Computed values

Compound, Case, Theory, Remark, Result
amorphous phase of In-Ga-Zn-O with 1:4:1 cation stoichiometry, "48 Ga atoms, defect-free, quenched sample 7", DFT (r2SCAN), such values missed their lab check; a learned potential made the glass, site-averaged absolute value of C_Q for ⁷¹Ga (all Ga sites) 17.3 MHz; mean absolute value of C_Q (eQV_zz/h) for ⁷¹Ga in the 27 GaO4 units 18.2 MHz; mean absolute value of C_Q (eQV_zz/h) for ⁷¹Ga in the 18 GaO5 units 16.7 MHz; mean absolute value of C_Q (eQV_zz/h) for ⁷¹Ga in the 3 GaO6 units 13.1 MHz
amorphous GaZnO_x (Ga/Zn = 1/2), "24 Ga atoms, defect-free, quenched sample 7", HSE06 on r2SCAN geometries, such values missed their lab check; a learned potential made the glass, site-averaged absolute value of C_Q for ⁷¹Ga (all Ga sites) 15.1 MHz; mean absolute value of C_Q (eQV_zz/h) for ⁷¹Ga in the 23 GaO4 units 14.7 MHz